First-principles data

When B on Ga's site next to Ga on As's site in zinc-blende GaAs (F-43m) (charge -1, spin 1/2, about Cs symmetry, nucleus: Ga with 3 As at 2.46 to 2.52 Å and 1 Ga at 2.52 Å, 2.52 Å from the atom with the most spin, mean of 2 alike) is calculated with HSE (remark: the isotropic part lacks core polarization), the gallium-69 contact hyperfine constant is 545 MHz and the b(⁶⁹Ga) (axial hf term, A∥ = a + 2b) is 42.4 MHz. We ran r²SCAN on HSE06 geometries on a substitutional C impurity at the O site in β-Ga2O3 (#12) (charge -1, spin 1/2, on the O site with 3 Ga at a mean 1.87 Å, about Cs symmetry, nucleus: Ga with 6 O at 1.94 to 2.12 Å, 3.43 Å from the atom with the most spin) (remark: the isotropic part lacks core polarization; in a test radical the isotropic part was over 25% off the all-electron value) and found that its gallium-69 contact hyperfine constant is -6.47 MHz and its b(⁶⁹Ga) (axial hf term, A∥ = a + 2b) is 0.33 MHz. When an interstitial Ir atom in GaN (charge +2, spin 1/2, about Cs symmetry, nucleus: Ga with 4 N at 1.90 to 1.92 Å, 3.49 Å from the atom with the most spin) is calculated with DD-PBE0 on HSE06 geometries (remark: this charge is never the stable one; the isotropic part lacks core polarization), the gallium-69 contact hyperfine constant is 3.60 MHz and the b(⁶⁹Ga) (axial hf term, A∥ = a + 2b) is 5.84 MHz. When the Si–H complex (Si_Ga–H_i) in GaP (charge +1, spin 1/2, about C3v symmetry, nucleus: Ga with 4 P at 2.35 to 2.36 Å, 5.68 Å from the atom with the most spin, mean of 3 alike) is calculated with DD-PBE0 on HSE06 geometries (remark: this charge is never the stable one; the isotropic part lacks core polarization), the gallium-69 contact hyperfine constant is 33.0 MHz and the b(⁶⁹Ga) (axial hf term, A∥ = a + 2b) is 2.24 MHz.